DFT results

* CsMgP in P4/nmm: HSE06 calculated electronic band gap 2.05 eV
* SrCu2GeSe4 in P3121: r2SCAN+rVV10 formation energy per atom -0.80 eV per atom